Calculated properties

| formula | symmetry | functional | formation energy [eV per atom] |
|---|---|---|---|
| Sc2RuZn3 | P63/mmc | r²SCAN | -0.43 |
| Ba2Fe3F10 | P21/c | r²SCAN+U | -3.21 |
| Nb2Co3Si | P63/mmc | r²SCAN | -0.35 |
| half-Heusler TiNiSn | F-43m | r²SCAN | -0.58 |